Sc8SeS5Te6 in #6 | r²SCAN+D3(BJ) | volume per atom 24.9 Å³/atom
Cs2SnCl2At2 in #139 | SCAN | calculated Eg 1.76 eV